Computed values

At the BEEF-vdW level, HfZrCu2Ga2 (space group P-6m2) (+1% uniaxial strain along [0001]) shows an electronic DOS in a window of about ±0.4 eV centered on the Fermi energy of 0.686 states/eV per atom, a strain energy of 0.410 meV per atom and a uniaxial stress (tension positive) of 0.799 GPa. According to r2SCAN, PtSn4 (space group Ccce) (uniaxial [100] strain of +1%, laterally clamped) has an average distance from each atom to its closest neighbor of 2.811 angstrom, a shortest Pt nearest-neighbour distance of 2.811 angstrom and a maximum distance from Pt to its first-shell neighbors of 2.819 angstrom. According to HSE06, ordered VPtS3Te0.5Se0.5 (space group Cm) (keeping the Nb2Pt2S6TeSe lattice) (remark: doubtful: the cells may be in different spin or electronic states, so their differences needn't come from the stated change) has an electronic DOS in a window of about ±0.4 eV centered on the Fermi energy of 0.135 states/eV per atom, a spin polarization P close to the Fermi level of 41.66 % and a largest on-site spin moment of 1.248 μB. According to r2SCAN, V2PtAuNi8 (space group P-4m2) (remark: doubtful: it includes the strain energy of another functional's geometry) has an enthalpy of formation of -0.11 eV atom⁻¹.